DFT results

Q: What does DD-RSH-CAM give for Se_As in Zn2YLaAs2O2 (P4mm) (crystallographic site 1a located at 0, 0, 0.46) (remark: further charges may be stable)?
A: The transition level above valence band (+1/-1) is 1.76 eV and the transition level below conduction band (+1/-1) is 0.03 eV.

Task: estimate the HSE06 result for As-site C (C<sub>As</sub>) in SrCa<sub>8</sub>As<sub>6</sub> (R-3).
Answer: transition level above valence band (+1/0) 0.31 eV, transition level below conduction band (+1/0) 1.74 eV, transition level above valence band (0/-1) 1.01 eV and transition level below conduction band (0/-1) 1.03 eV